DFT results

## (0001)-oriented TiCo<sub>3</sub> surface in P6<sub>3</sub>/mmc, 10.3 Å thick
DFT (PBEsol) results
surface energy σ: 2.61 J/m2